Relaxed structures from a DFT study of the reaction ScCp3* → Sc(cyclo[CCHCHCHCH])Cp2* + H* on Al/Sc-terminated Al3Sc(111) precovered with 3.4 C2H5 per nm²

They can include metastable forms and reference structures, such as a clean host or a free molecule. Learned potentials proposed many of the starting structures, and made any amorphous part.

A slab (Al84C14H35Sc28), relaxed in rev-vdW-DF2 with the first 56 atoms held:
161
Lattice="15.3199 0 0 -7.66 13.2674 0 0 0 27.5" pbc="T T F"
Sc 0 0 6
Al 7.66 0 6
Al 2.736 0.948 6
Al 10.396 0.948 6
Sc 5.471 1.895 6
Al 13.131 1.895 6
Al 0.547 2.843 6
Al 8.207 2.843 6
Al 3.283 3.791 6
Sc 10.943 3.791 6
Al -1.641 4.738 6
Al 6.019 4.738 6
Sc 1.094 5.686 6
Al 8.754 5.686 6
Al -3.83 6.634 6
Al 3.83 6.634 6
Al -1.094 7.581 6
Sc 6.566 7.581 6
Al 1.641 8.529 6
Al 9.301 8.529 6
Sc -3.283 9.477 6
Al 4.377 9.477 6
Al -0.547 10.424 6
Al 7.113 10.424 6
Al -5.471 11.372 6
Sc 2.189 11.372 6
Al -2.736 12.32 6
Al 4.924 12.32 6
Al 6.019 0.316 8.364
Al 13.678 0.316 8.364
Al 1.094 1.264 8.364
Sc 8.754 1.264 8.364
Al 3.83 2.211 8.364
Al 11.49 2.211 8.364
Sc -1.094 3.159 8.364
Al 6.566 3.159 8.364
Al 1.641 4.107 8.364
Al 9.301 4.107 8.364
Sc 4.377 5.054 8.364
Al 12.037 5.054 8.364
Al -0.547 6.002 8.364
Al 7.113 6.002 8.364
Al 2.189 6.95 8.364
Sc 9.848 6.95 8.364
Al -2.736 7.897 8.364
Al 4.924 7.897 8.364
Sc 0 8.845 8.364
Al 7.66 8.845 8.364
Al -4.924 9.793 8.364
Al 2.736 9.793 8.364
Al -2.189 10.74 8.364
Sc 5.471 10.74 8.364
Al 0.547 11.688 8.364
Al 8.207 11.688 8.364
Sc -4.377 12.636 8.364
Al 3.283 12.636 8.364
Sc 12.077 0.645 10.721
Al 7.121 1.539 10.742
Al 4.964 3.468 10.723
Sc 7.685 4.37 10.678
Al 2.728 5.378 10.702
Al 10.376 5.37 10.73
Sc -2.206 6.346 10.734
Al -4.387 8.209 10.744
Al 6.017 9.167 10.749
Al 3.867 11.042 10.729
Sc -1.07 12.005 10.666
Al 6.558 11.987 10.746
Al 4.336 0.576 10.809
Al -0.543 1.608 10.813
Sc 2.212 2.541 10.806
Al 9.841 2.485 10.81
Al 12.553 3.502 10.762
Al -0.04 4.412 10.822
Al 5.461 6.271 10.845
Al 0.566 7.248 10.753
Al 8.208 7.263 10.784
Sc 3.298 8.193 10.772
Al -1.586 9.154 10.816
Al 1.087 10.074 10.759
Sc 8.761 10.101 10.784
Al -3.819 11.04 10.785
Al -6.027 12.956 10.795
Al 1.658 12.969 10.751
Al 3.422 3.977 12.971
Al 8.695 5.735 12.988
Sc 2.179 11.367 13.039
Al 10.419 0.871 13.131
Sc 5.426 1.865 13.088
Al -1.757 4.746 13.118
Al 6.089 4.679 13.128
Al 11.328 6.601 13.053
Al 4.378 9.578 13.118
Al -0.488 10.479 13.134
Al 7.011 10.521 13.095
Al -2.677 12.24 13.09
Al 4.864 12.246 13.085
Al 7.667 0.025 13.215
Sc 15.265 0.073 13.232
Al 13.159 1.949 13.232
Al 0.607 2.929 13.236
Sc 10.826 3.747 13.218
Sc 1.075 5.668 13.194
Al -1.109 7.594 13.236
Sc 6.552 7.636 13.215
Al 1.579 8.532 13.194
Sc -3.237 9.419 13.213
Al -5.419 11.438 13.186
Al 2.749 0.939 13.337
Al 8.166 2.797 13.275
Al 3.849 6.642 13.344
Al 9.293 8.519 13.319
C 13.711 1.082 15.138
C 3.837 1.416 15.124
C 0.858 3.89 15.146
C -1.967 8.121 15.136
H 4.888 1.809 15.179
C 9.067 3.274 15.16
C 4.666 7.063 15.225
C 8.385 8.408 15.206
H 1.875 5.855 15.31
H 5.601 7.661 15.326
H 7.276 8.43 15.306
H -3.993 9.013 15.302
H 7.286 12.522 15.346
H 12.774 0.572 15.423
H 11.245 2.972 15.365
H 10.738 4.713 15.353
H 0.068 5.935 15.358
H -2.632 10.199 15.437
H 0.551 0.802 15.496
H 3.253 2.268 15.513
H 1.717 3.325 15.542
H 8.318 4.003 15.515
H -2.28 7.117 15.476
H 13.688 2.078 15.619
H 8.81 2.293 15.6
H -0.054 3.447 15.583
H 3.903 7.779 15.591
H -0.976 8.332 15.58
H 8.652 9.423 15.564
C 14.898 0.311 15.714
C 10.442 3.686 15.675
C 0.951 5.327 15.657
C -2.947 9.16 15.677
H -3.248 12.695 15.847
H 5.597 5.197 15.904
H 8.562 6.342 15.899
C 3.767 0.27 16.146
H 10.03 7.296 16.146
H 3.858 5.269 16.204
C 4.778 5.876 16.192
C 8.929 7.345 16.169
H -4.916 13.141 16.241
H 14.851 0.205 16.809
H 10.502 3.707 16.775
H 1 5.396 16.755
H -3.056 9.122 16.772
H 4.094 0.603 17.146
H 4.97 6.212 17.226
H 8.624 7.541 17.212
